First-principles data

| compound | method | remark | BDE(0 K) [eV] |
|---|---|---|---|
| removal of one iodine atom from an isolated CdI₂ molecule to leave CdI | ωB97M-V//ωB97X-D3(BJ) | not checked against measurements | 2.87 |